We ran DFT-PBEsol on Ag2 Ca1 Si2 (space group No. 139) and found that its ρ_ph(300 K) in the ab plane is 9.884 uOhm cm, its ρ_c (phonon-limited, 300 K) is 6.306 uOhm cm, its electron-phonon coupling constant λ is 0.226 and its electron mean free path (EMFP) at 300 K is 18.07 nm.

We ran DFT-r2SCAN on Ti2Al3Ag3 (space group Pm) (remark: doubtful: the cells may differ in a second way, such as a distortion that only some of them made, so their differences needn't come from the stated change) and found that its average nearest-neighbor distance ⟨d_NN⟩ is 2.694 Å, its mean Ag–neighbor distance (12 nearest neighbors) is 2.886 Å and its mean Al–neighbor distance (12 nearest neighbors) is 2.885 Å.

When Co2 Ga1 Mg3 (space group No. 123) is calculated with HSE03 (remark: doubtful: it relaxed to a cell whose proportions differ from the given one's by over 8%), the atomic volume is 17.3 Å^3/atom.

When InGa4N2As3 (space group R3m) is calculated with DFT (LDA) (remark: doubtful: it includes the strain energy of another functional's geometry), the formation energy per atom is -0.14 eV atom⁻¹.

When Cd1 S4 Sr3 (space group No. 221) is calculated with DFT-PBEsol, the lowest zone-centre optic mode frequency (negative when imaginary) is -75.50 1/cm.

When Au2 B1 La1 Zn2 (space group No. 123) (using the LaRh2Zn2B cell parameters) is calculated with LAK, the density of states N(E) averaged over approximately E_F ± 0.2 eV is 0.497 states/eV per atom.

We ran DFT-r2SCAN on MgZn4Se2Te3 (space group I-4m2) (-2.4% uniaxial strain along [001]) and found that its E(ε) − E(0) is 1.885 meV atom⁻¹ and its longitudinal stress in uniaxial tension (+) or compression (−) is -0.905 GPa.

When Cd6 S1 Te5 (space group No. 164) is calculated with DFT-PBEsol (remark: doubtful), the density of states N(E) averaged over approximately E_F ± 0.4 eV is 0.377 states/eV per atom.

We ran DFT-PBEsol on In2GaAlP4 (space group Pm) (-3% uniaxial strain along [010], other dimensions held) and found that its E(ε) − E(0) is 8.842 meV atom⁻¹ and its longitudinal stress in uniaxial tension (+) or compression (−) is -4.238 GPa.

We ran DFT-HSE06 on Ge1 Hf1 O8 Si2 (space group No. 65) and found that its theoretical bandgap energy is 5.11 eV.

When Ga2 Mg1 Sb4 Si1 (space group No. 121) is calculated with DFT-PBEsol, the theoretical bandgap energy is 0.22 eV.

We ran PET-OMat-S (machine-learned potential) on Ba1 Br4 I4 Sr3 (space group No. 6) and found that its G_H is 10.56 GPa, its E_VRH is 27.89 GPa, its highest phonon frequency at q = 0 for the cell used in the calculation is 124.0 1/cm, its energy of mixing ΔE_mix (reference states: BaIBr and SrIBr, both in space group Pnma) is 3.599 meV atom⁻¹, its Poisson's ratio ν_H in the Hill approximation is 0.321 and its isotropic aggregate V_P is 2.900 km s⁻¹.